AlN, C–Hf defect pair (C_N–Hf_Al), charge -1, spin 1/2, about Cs symmetry, nucleus: Hf with 1 C at 2.05 Å and 3 N at 2.06 to 2.14 Å, part of the defect and with the most spin; HSE06 (remark: hardly checked against measurements for such a metal; the orbital term is left out, and may be large; the isotropic part lacks core polarization); Hf-177 isotropic HFCC 89.0 MHz; axial part (A∥ − A_iso)/2 of the ¹⁷⁷Hf hyperfine tensor 23.4 MHz